Computed values

[r2SCAN+rVV10] SiMe3Cl adsorbed on Si0.5Ge0.5(100)-(2×1), with one H on each dimer atom, associative (non-dissociative) adsorption at 0.82 nm⁻² (remark: one random arrangement of the alloy): shortest nonbonded distance from adsorbate Cl to surface Ge = 3.87 Å, largest change in Si-Cl bond length on adsorption = 0.011 Å